## Pbcn V2C (010)/Pnma GeSe (100)
r2SCAN+rVV10 results
shortest nearest-neighbour distance across the interface: 1.98 Å
potential step due to the interface dipole: -0.448 eV

## P63/mmc BaAgP (0001) deposited on P63/mmc MoTe2 (0001)
r2SCAN+rVV10 with HSE06 band edges results
ΔEv (BaAgP relative to MoTe2): 1.37 eV
ΔEc (BaAgP relative to MoTe2): 0.895 eV

## Pm-3m LaAlO3 (110)/Cmcm TlI (010)
r2SCAN+rVV10 results
work of interfacial separation: 0.554 J m-2
shortest nearest-neighbour distance across the interface: 2.58 Å
potential step due to the interface dipole: 0.179 eV

## LaAlO3 (10−14) with a Cu (111) overlayer
r2SCAN+rVV10 results
interlayer distance at the interface: 2.00 Å

## 1L-MgI2/1L-WTeS
r2SCAN+rVV10 results
Eb: 12.7 meV/Å²
van der Waals gap: 3.61 Å
interface dipole barrier: -0.105 eV

## Ca3AlAs3 (No. 62)
HSE06 with spin-orbit coupling where it matters, at 300 K results
hole density-of-states effective mass (HSE06): 0.52 m_0

## Fm-3m Rh (111)/Fm-3m Cu (111), coincidence cell 4
r2SCAN+rVV10 results
work of interfacial separation: 3.89 J m-2
shortest nearest-neighbour distance across the interface: 2.43 Å
Φ(Rh) − Φ(Cu): 0.334 eV

## Y2MgNi16 (No. 160), (21-31) slab
r²SCAN results
surface energy: 2.10 J m-2